DFT results

According to hybrid DFT (HSE06), a (1 0 0)-oriented surface of ordered PbS0.2Se0.6Te0.2 (I4mm) (d_slab = 8.7 Å) has a calculated smallest direct gap of 1.584 eV.
At the HISS+SOC level, a (1 1 0)-oriented surface of ordered PbS0.25Se0.5Te0.25 (P4/mmm) (d_slab = 15.4 Å) shows a calculated smallest direct gap of 0.289 eV.
According to HISS, a (11-20)-oriented surface of Cu2ScYO4 (P-3m1) (d_slab = 6.7 Å) has a calculated smallest direct gap of 3.977 eV.
At the HISS level, magnesium cyanamide (I-42d) shows a calculated smallest direct gap of 6.322 eV.
According to DFT (LDA), a (100) surface slab of CdK2SiTe4 (approximately 13 Å thick, indexed in the ordered unit cell, with S on the outermost Te sites) has a calculated smallest direct gap of 1.605 eV.
According to HSEsol, a (0 0 1)-oriented surface of ThPo2Br2 (C2/m) (d_slab = 13.5 Å) (remark: doubtful: the gap is so narrow that the bands may be crossed or inverted) has a calculated smallest direct gap of 0.278 eV.
According to HSE06+D3, gamma-indium monoselenide has a calculated smallest direct gap of 1.220 eV and a harmonic mean of the directional hole effective masses of 0.278 m_0. When it is measured, the smallest direct gap is 1.35 eV (rhombohedral) and the hole mass is 0.17 m_e (γ, along c, photoluminescence).
According to HLE16, the (11-20) surface of Pb4GeTe5 (R-3m) (6.7 Å film) has a calculated smallest direct gap of 0.235 eV.